DFT results

substitutional fluorine impurity (F_O) in amorphous InGaZnO₄ prepared by melt quenching at 3 K/ps, at an O site originally bonded to Zn at 1.98 Å, In at 2.15 Å, In at 2.17 Å, In at 2.19 Å, Fermi level at the conduction band minimum, against ½F2 and ½O2 | HSE06 (relaxed in HSE06) (remark: a learned potential made the glass; not checked against measurements; one site in one model) | formation energy (charge +1) -1.07 eV | formation energy (charge -1) 1.32 eV
antiparallel bilayer of CdI2-type CaCl2 on InSe in AbbA BaC stacking, sites lettered from the bottom, anions in capitals, strained to a common lattice | HSE06 on r2SCAN+rVV10 geometries (remark: not checked against measurements) | valence band maximum relative to the vacuum above (at 0.22 of the way from Γ to K) -6.413 eV | share of the valence band maximum on layer 1 from the bottom 98 % | share of the valence band maximum on layer 2 from the bottom 2 % | conduction band minimum relative to the vacuum above (at Γ) -4.072 eV | share of the conduction band minimum on layer 1 from the bottom 98 % | share of the conduction band minimum on layer 2 from the bottom 2 %
hydroxylated α-cristobalite SiO₂(101) (single silanols, 4.9 OH/nm²), surface O atom (bonded to Si, and to Mo of the adsorbate; 0.3 Å below the adsorbate-free surface's top heavy atom) beside the adsorbed product of the step O-MoCl4* + BEt3 → O-MoEtCl3* + BEt2Cl (earlier: MoCl5 binds at O-H and loses Cl as HCl), coverage 0.61 per nm² | r2SCAN on r2SCAN+rVV10 geometries (remark: the product may have lower forms) | Bader charge of O (ground state) -1.27 e | Bader charge of O (with the core hole, counting its charge) -0.79 e
the aqueous equilibrium [Au(H2O)2]⁺ + SO3²⁻ ⇌ [Au(SO3)(H2O)]⁻ + H2O, ligand, in any protonation state: sulfite | ωB97M-V/C-PCM//B3LYP-D4 with no outer waters (remark: the same calculation in ωB97M-V/SMD missed its lab check) | log10 of the binding constant at 25 °C 32.8
Cu_Rh in Rh(110) (site depth 4.0 Å) | RPBE on rescaled rev-vdW-DF2 geometries (remark: the same calculation in rev-vdW-DF2 missed its lab check on pure metals) | substitution energy (Cu taken from solid Cu, Rh returned to solid Rh) 0.25 eV | segregation energy (from the like site 5.2 Å deep, negative if this site is favored) 0.00 eV
amorphous indium gallium oxide with an atomic In:Ga ratio of 1:1, Ga atom (neighbours O at 1.88, 1.91, 1.91, 1.93 and 1.94 Å; nearest metal Ga at 2.92 Å), defect-free, quenched sample 3 | LAK ΔSCF on r2SCAN geometries (remark: not checked against measurements; a learned potential made the glass) | core-level Ga 2p binding-energy shift (relative to its element's mean in the defect-free film) -0.03 eV
clean W(110) surface, HfCl4 adsorbed on a full inhibitor layer of diethyl sulfide (bound by Et2S → C2H5S* + C2H5*; 2.7 per nm²), 1.48 nm² cell | r2SCAN+rVV10 (remark: not checked against measurements) | molecular adsorption energy (negative if bound) -0.51 eV
SiO₂ film on a relaxed Si₀.₇₅Ge₀.₂₅(001) substrate, Si atom (bonded to 4 Si at 2.27 to 2.37 Å; 2.2 Å into the Si0.75Ge0.25 from the interface) in a stack | HSE (remark: one small model of the interface; the alloy is an ordered stand-in) | intrinsic-atomic-orbital (IAO) charge of Si (ground state) -0.17 e
clean Mo(110) surface, MoO2Cl2 adsorbed on a full inhibitor layer of thiophene (bound by thiophene → C4H4S*; 2.6 per nm²), less one molecule per cell,, 1.54 nm² cell | optB88-vdW//r2SCAN+rVV10 (remark: not checked against measurements) | molecular adsorption energy (negative if bound) -4.88 eV
InAs (F4̄3m), As-site C at the (111) ISF, charge -1 | r2SCAN (VASP) (remark: not checked against measurements; uncertain by about 0.005 eV from the potential step across the fault) | segregation energy (on the site nearest the fault plane, negative if bound, from the side of the polar fault on which the guest's energy is lower) 0.042 eV | segregation energy (on the lowest site near the fault, negative if bound, from the side of the polar fault on which the guest's energy is lower) 0.011 eV
amorphous indium zinc oxide with an atomic In:Zn ratio of 1:2, In atom (with a share of the trapped electrons; neighbours O at 2.16, 2.16, 2.16 and 2.25 Å; nearest metal Zn at 2.87 Å; 1.77 Å from the defect) at an O vacancy (charge 0; the missing O was bonded to 2 In and 2 Zn; nearest metals Zn at 1.7 Å, In at 1.8 Å, In at 2.1 Å, Zn at 2.9 Å and Zn at 3.5 Å) | r2SCAN ΔSCF (remark: not checked against measurements; a learned potential made the glass; it may ionize in a larger cell) | core-level In 3d binding-energy shift (relative to its element's mean in the defect-free film) -0.57 eV
gas-phase dissociative electron attachment e⁻ + CpH → Cp + H⁻, parent molecule: cyclopentadiene | CCSD(T)//ωB97X-D3(BJ) (remark: not checked against measurements) | thermochemical threshold energy at 0 K 2.76 eV
amorphous In-Ga-Zn oxide (In:Ga:Zn = 1:1:4), O atom (bonded to 1 Ga and 3 Zn; 2.96 Å from the defect) at an O vacancy (charge 0; the missing O was bonded to 1 In, 1 Ga and 1 Zn; nearest metals In at 1.9 Å, Zn at 2.0 Å, Ga at 2.0 Å, Zn at 3.2 Å and Zn at 3.3 Å) | r²SCAN (remark: not checked against measurements; a learned potential made the glass; it may ionize in a larger cell; with the core hole its sign may differ) | initial-state O 1s binding-energy shift (relative to its element's mean in the defect-free film) 0.91 eV | initial-state O 1s binding-energy shift (relative to the same atom without the defect) 0.28 eV
conversion of adsorbed Hf(NH₂)I₂ to adsorbed Hf(HI)(NH)I on the Hf/N-terminated HfN(100) surface | RPBE//rev-vdW-DF2 (remark: this method puts whole depositions too far uphill; the program warned about an electronic state) | reaction energy (each species adsorbed separately) 1.88 eV
the gas-phase ion-pair formation e⁻ + CoMe(CO)2 → Co(CO)2⁺ + CH3⁻ + e⁻ | PBE0-D3(BJ)//ωB97X-D3(BJ) (remark: not checked against measurements) | thermochemical threshold energy at 0 K 8.85 eV
Mn substituting for Ir at the Σ3 (112)[1-10] symmetric tilt grain boundary in CsCl-type IrAl, one solute atom per 0.88 nm² | RPBE (remark: not checked against measurements) | Rice-Wang change in the work of separation per solute atom (negative if embrittling) (solute at its most stable site on either fracture surface) -0.99 eV
amorphous HfO₂ slab (OH density 6.7 nm⁻²) after MoCl₅ → MoCl₄(ads) + Cl(ads), reaction MoCl4* + H2 → MoHCl3* + HCl, 1.19 nm² cell, gas at 10 Pa | transition-state theory on r2SCAN+rVV10 (remark: not checked against measurements; one patch of a glass that a learned potential made) | log10 of the rate constant of desorption of the gaseous product in s⁻¹ (250 °C) 10.9 | log10 of the reaction probability per collision (250 °C) -13.5
clean (100)-oriented TiN surface, reaction H2 → H* + H* (on the surface's metal atoms), 1.16 nm² cell | rev-vdW-DF2//r2SCAN+rVV10 (remark: r2SCAN+rVV10 missed its lab check on barriers) | activation barrier (from the adsorbed state) 1.27 eV | transition-state energy (relative to the separated reactants) 1.16 eV
clean Pt(111) surface, reaction [C4H9S]* + Ru(tmm)(CO)3 → [C4H9S]Ru(tmm)(CO)2* + CO (Ru(tmm)(CO)3 = tricarbonyl(trimethylenemethane)ruthenium) at a full inhibitor layer of butanethiol (bound by BuSH → C4H9S* + ½ H2; 5.4 per nm²), less one molecule per cell,, 1.67 nm² cell, gas at 10 Pa | transition-state theory on optB88-vdW//r2SCAN+rVV10 (remark: not checked against measurements; from a constrained structure, not a true saddle; the true top may be higher; with estimated vibrations) | log10 of the rate constant of the reaction from the adsorbed state in s⁻¹ (250 °C) -11.2
Cu (Fm3̄m), substitutional Hf on the Cu site at the 1/2⟨110⟩ edge dislocation, Burgers vector 1/2⟨110⟩, line along ⟨112⟩, glide plane (111), one defect per 8.7 Å of line | GGA-PBEsol | distance from Hf to its nearest atom (at the core) 2.57 Å | Löwdin charge of Hf (at the core) -0.60 e | distance of its best site from the core's centre 4.3 Å | excess Voronoi volume of its best site in the clean core 5.9 %
polar o-HfO₂ with 6.25% of the cations replaced by Sc and 1.56% of the O sites left vacant as compensation, (111) film at +1% biaxial strain, one quasi-random Hf30Sc2O63 cell | r2SCAN+rVV10 | effective coordination number of Sc 6.2 | mean bond length of Sc 2.140 Å | effective coordination number of Hf 6.7 | mean bond length of Hf 2.134 Å | effective coordination number of O 3.4 | mean bond length of O 2.134 Å
gaseous W(CO)(PH3)⁻, doublet, anion of: carbonyl(phosphine)tungsten | PBE0-D3(BJ)//ωB97X-D3(BJ) | electronic energy of the quartet relative to the doublet 0.11 eV
hcp Ru(112̄0) surface with a single S adatom per surface supercell, 80 Å² surface cell | r²SCAN (remark: not checked against measurements) | fraction of reflected electrons that keep their in-plane wavevector 0.70 | fraction of electrons reflected into another band 0.49
LuRu₃B₂ (P6/mmm) | RPBE (remark: not checked against measurements; the lattice has imaginary phonons at 295 K in one or more functionals) | ballistic conductance per area (across the (0001) plane) 0.767 ×10¹⁵ S/m² | ballistic conductance per area (across the (10-10) plane) 0.560 ×10¹⁵ S/m² | ballistic conductance per area (across the (11-20) plane) 0.559 ×10¹⁵ S/m² | ballistic conductance per area (across the (10-11) plane) 0.729 ×10¹⁵ S/m² | ballistic conductance per area (mean over all planes) 0.653 ×10¹⁵ S/m²
substrate-free ZrO₂ film 8 cation layers thick, cut parallel to the (112) plane of the tetragonal P42/nmc crystal, indexed on a 3.6 × 3.6 × 5.2 Å cell, with 3 × (O replaced by NH) on each face per 37 Å² cell | r2SCAN on r2SCAN+rVV10 geometries (remark: not checked against measurements) | surface energy (mean of both faces, relative to the crystal and free NH3 and H2O at 0 K) 2.9 J/m² | energy relative to the bulk monoclinic (P21/c) phase and free NH3 and H2O at 0 K 906.9 meV per cation | energy of the crystal that it was cut from relative to the bulk monoclinic (P21/c) phase 79.8 meV per cation | energy change from the bare film (per O replaced by NH, taking up NH3 and giving off H2O, negative if favorable) 0.889 eV
dangling-bond center on nitrogen bonded to two silicon atoms in the interfacial region of SiO₂ on Si₃N₄, 3.7 Å into the amorphous Si3N4 from interface 2 | HSE (remark: one site in one model; shallow levels aren't counted; the defect moves or rebonds away from this site) | stable charge with the Fermi level at the VBM of amorphous Si3N4 2 e | stable charge with the Fermi level at the CBM of amorphous Si3N4 -1 e
Cd3In (Pm-3m), r2SCAN structure | HSE06 + Boltzmann transport with a constant mean free path (remark: the same calculation in r2SCAN missed its lab check; the lattice has imaginary phonons at 295 K in one or more functionals) | apparent carrier density from the size of the mean Hall coefficient at 295 K 26.8 ×10²² cm⁻³ | Hall mobility at 295 K per nm of mean free path 0.276 cm²/(V s)
dissociative attachment process e + BF(NH₂) → F⁻ + B(NH₂) in the gas phase | CCSD(T)//ωB97X-D3(BJ) (remark: not checked against measurements) | thermochemical threshold energy at 0 K 2.12 eV
amorphous mixed oxide of indium, gallium and zinc in the atomic proportions 5:1:6, Ga atom (bonded to 5 O; to 4 O without the defect; 3.81 Å from the defect) at an O vacancy holding two H (charge 0; as two H on metals; the missing O was bonded to 2 In and 1 Ga; nearest metals Ga at 1.8 Å, In at 2.1 Å, Zn at 3.0 Å, In at 3.2 Å and Zn at 3.4 Å) | r²SCAN (remark: not checked against measurements; a learned potential made the glass; includes a lasting rearrangement of the glass; with the core hole its sign may differ) | initial-state Ga 1s binding-energy shift (relative to its element's mean in the defect-free film) -0.20 eV | initial-state Ga 1s binding-energy shift (relative to the same atom without the defect) -0.40 eV
aqueous [CuF2(OH)(H2O)2]⁻, square pyramidal, doublet | B3LYP-D4/C-PCM with 12 explicit outer waters | mean bond length from Cu to F 1.965 Å | mean bond length from Cu to hydroxide 1.928 Å | mean bond length from Cu to water 2.194 Å | number of hydrogen bonds donated to the outer waters 5 | number of hydrogen bonds accepted from the outer waters 7
a shorted capacitor of wurtzite AlN (0001) between Mo(110) electrodes, 10 cation planes thick, bcc Mo strained to fit the film, abrupt single-domain model | r2SCAN+rVV10 (remark: not checked against measurements) | out-of-plane zero-field polarization of the structure in the film's middle (counted from the layered hexagonal structure) 136.5 μC/cm² | electric displacement field in the film's middle 137.7 μC/cm² | out-of-plane strain in the film's middle (relative to the bulk at the same in-plane lattice) 0.1 % | mean out-of-plane polar cation-anion offset in the bulk 0.59 Å
substitutional defect B_S in an unsupported 1T-HfS₂ sheet one monolayer thick | r2SCAN+rVV10 (remark: a further charge may be stable) | most stable charge with Fermi level in mid gap 1 e